Calculated properties

With rSCAN, we obtain for antimony substituting for tantalum in Ta4N5 (I4/m, tetragonal) (25% Sb substitution) a density of states N(E) averaged over approximately E_F ± 0.4 eV of 0.234 states/eV per atom. Calculations on PbSiGe3O9 (P-6c2, hexagonal) with DFT (PBEsol) (remark: doubtful: the cell and its end members may not have kept one structure) yield an enthalpy of mixing ΔH_mix from the P-6c2 end members PbSi4O9 and PbGe4O9 of 27.90 meV per atom. With r2SCAN meta-GGA, we obtain for a neutral Te interstitial in Zr4InTe8 (R-3m) (26-atom cell) a largest host-atom relaxation distance of 0.586 Å. Calculations on Na2Li2HfO4 (P-1) with r2SCAN meta-GGA yield a median optical transition energy E_med of 9.336 eV. Calculations on BaAu6Ge (R-3m, rhombohedral) with WC yield a density of states N(E) averaged over approximately E_F ± 0.2 eV of 0.328 states/eV per atom. Calculations on an YPt2GaGe(1 0 0) slab (P4/nmm, tetragonal) (6.2 Å thin film) with HSE06 hybrid DFT (remark: doubtful: it includes the strain energy of another functional's geometry) yield a surface energy σ of 1.32 J/m². Calculations on PdNiCu (I4mm) with r2SCAN meta-GGA yield an atomic volume of 12.4 A^3/atom. Calculations on the (100) surface of Ag2AlBO4 (I-4) (7.2 Å film) with optPBE-vdW yield an EA of 4.62 eV. Calculations on the (101) surface of WGe2 (I4/mmm) (6.1 Å film) with r2SCAN meta-GGA yield a surface energy σ of 1.67 J/m². Calculations on a LaFe2Si(11-20) slab (R3m, rhombohedral) (7.8 Å thin film) with r2SCAN meta-GGA (remark: doubtful) yield a work function of 3.65 eV. With DFT-LDA, we obtain for the (100) surface of MnBiS2Br (C2/m) (6.2 Å film) (remark: not the ground state) a work function of 4.16 eV. With PET-OMat-S (machine-learned potential), we obtain for W3GaAl3Ge2 (C2) an incompressibility of 164 GPa.